When Ba2BiAlS5 (space group Cmc21) is calculated with r2SCAN+rVV10, the single-crystal elastic constant C11 is 96.6 GPa, the single-crystal elastic constant C12 is 30.2 GPa, the single-crystal elastic constant C13 is 37.0 GPa, the single-crystal elastic constant C22 is 66.7 GPa, the single-crystal elastic constant C23 is 36.1 GPa and the single-crystal elastic constant C33 is 62.1 GPa. When Pt7Ag (space group Fm-3m) is calculated with r2SCAN, the single-crystal elastic constant C11 is 321 GPa, the single-crystal elastic constant C12 is 214 GPa and the single-crystal elastic constant C44 is 85.6 GPa.